tetragonal Sr2MgZnBi4(1 0 0) surface in I-4m2, #119, 9.1 Å film by SevenNet-0 (machine-learned potential) → surface energy 0.30 J/m²
orthorhombic Pt2CoPdNi12 in Fmm2, #42 by DFT (PBEsol) → net magnetic moment 0.67 μB per atom
tetragonal Cs4RhO4(1 0 0) surface in I4/m, #87, 17.2 Å film by SCAN+rVV10 (remark: not the ground state) → electron affinity 0.98 eV
monoclinic ZrSi2O6 in C2/c, #15 by DFT (PBEsol) → formation energy -3.04 eV per atom
tetragonal Li2InAlSe4 in I-42m, #121, Pb at the In position, 1 in 4 by r2SCAN meta-GGA (remark: doubtful) → net spin moment of the cell 0.111 μB, largest spin moment on one atom 0.015 μB
monoclinic ZrVTe4 in P2/m, #10, ultrathin sheet, 2 layers by DFT-LDA → calculated band gap 0.00 eV
tetragonal MgCdZn2O4(1 0 0) surface in I-4m2, #119, 4.4 Å film by r2SCAN+D3(BJ) → ionization potential 4.76 eV
trigonal Mn2CoO6 in P-31m, #162 by r2SCAN-L → net magnetic moment 0.78 μB per atom
Zr5Zn4Ga in P4/mmm by PET-MAD-S 1.6 (machine-learned potential) → bulk modulus 105 GPa
orthorhombic BiAlO3(0 0 1) surface in Pcca, #54, 14.7 Å film by r2SCAN+D4 → electron affinity 3.65 eV
rhombohedral Cs3SbTe3 in R3m, #160, Zn at the Sb position, 1 in 4 by HSE06 hybrid DFT → calculated widest gap near the Fermi level 1.775 eV, net spin moment of the cell 1 μB, largest spin moment on one atom 0.125 μB
HfSnTe4 in P3m1, Bi substituting for Te (site 3 of 4), 1 in 16 by r2SCAN meta-GGA (remark: doubtful: it includes the strain energy of another functional's geometry) → substitution energy 1.95 eV
MgInSnBi in P4mm, (110) surface, 9.7 Å film by r2SCAN+SOC (remark: doubtful: the cells may differ in a second way, such as a distortion that only some of them made, so their differences needn't come from the stated change) → work function 4.09 eV
Ga2Se2Te in I41md, Na substituting for Ga, 1 in 12 by DD-RSH-CAM → calculated widest gap near the Fermi level 1.732 eV, calculated gap between filled and empty levels 1.732 eV
hexagonal Ba2TlPCl2(11-20) surface in P-6m2, #187, 4.4 Å film by DFT-LDA → ionization potential 3.24 eV
rhombohedral Rb4KH5 in R-3m, #166, neutral H vacancy (site 2 of 3), 40-atom cell, from the pure elements by r2SCAN meta-GGA → formation energy 1.01 eV
monoclinic Al2NP(0 1 0) surface in Cm, #8, 8.7 Å film by DFT (PBEsol) → surface energy 1.00 J/m²
tetragonal Zr4MoGa3 in I4/mcm, #140 by DFT (PBEsol) → volume 18.2 Å³ per atom
orthorhombic Ba4Hf3TiO12 in Amm2, #38, neutral O vacancy (site 1 of 5), 40-atom cell by HSE06 hybrid DFT → calculated widest gap near the Fermi level 2.521 eV, calculated gap between filled and empty levels 0.000 eV, largest spin moment on one atom 0.000 μB
MgSeO4 in I-4 by MACE-MPA-0 (machine-learned potential) (remark: without LO-TO splitting) → highest zone-center phonon frequency 851 cm⁻¹
AlGeTe3, neutral Ge vacancy in a sheet, 40-atom cell by HSEsol (remark: doubtful) → net spin moment of the cell 2 μB
Y3Rh2Ag in P4/mmm, (101) surface, 9.7 Å film by DFT (PBEsol) → density of states within about 0.2 eV of the Fermi level 0.817 states/eV per atom
cubic ZrTi3Ni4Ge4 in P-43m, #215 by r2SCAN meta-GGA → hole mass (harmonic mean over directions) 0.737 m_e, shear modulus (Hill average) 91.81 GPa, Young's modulus (Hill average) 230.3 GPa, energy of mixing from TiNiGe and ZrNiGe in the F-43m structure 17.02 meV/atom, Poisson's ratio (Hill average) 0.254, longitudinal speed of sound in a polycrystal 6.365 km/s
orthorhombic Ir5Rh in Amm2, #38, Pd at the Rh position, 1 in 6 by r2SCAN meta-GGA → density of states within about 0.4 eV of the Fermi level 1.230 states/eV per atom